{"formula": "GaB5N4P2", "sg": "Amm2", "case": "at 0.5 GPa", "xc": "RPBE+D3", "calculated energy gap [eV]": 0.20}
{"formula": "Sr2Ca2As2O", "sg": "Cmm2", "case": "+2% biaxial strain in the (100) plane", "xc": "GGA-PBEsol", "reciprocal of the direction-averaged inverse hole effective mass [m0]": 0.318, "total energy per atom referenced to zero strain [meV/atom]": 6.444, "mean in-plane stress σ∥ (positive = tensile) [GPa]": 2.096}
{"formula": "NiSnNb2O8", "sg": "C2/m", "case": "-0.5% biaxial strain in the (001) plane", "xc": "GGA-PBE", "remark": "doubtful", "conduction-band effective mass [m0]": 5.55}
{"formula": "LiInAuSn", "sg": "F-43m", "xc": "BLYP", "remark": "doubtful", "mean carrier speed at the Fermi energy [10⁵ m/s]": 8.585}
{"formula": "InSe", "case": "sheet", "xc": "DFT-LDA", "remark": "without LO-TO splitting", "highest-frequency Γ mode without LO–TO splitting [cm-1]": 234}
{"formula": "Na2Ag8Te3Se3", "sg": "Pmm2", "xc": "GGA-PBEsol", "D(E) averaged from about 0.4 eV below to about 0.4 eV above EF [states/eV per atom]": 0.324}
{"formula": "Ba3CaSi8", "sg": "Cmmm", "xc": "PBEsol+D3", "D(E) averaged from about 0.4 eV below to about 0.4 eV above EF [states/eV per atom]": 0.495}
{"formula": "ThCr2Si2-type LuIr2Si2", "xc": "SCAN", "atomic volume [A^3/atom]": 15.6}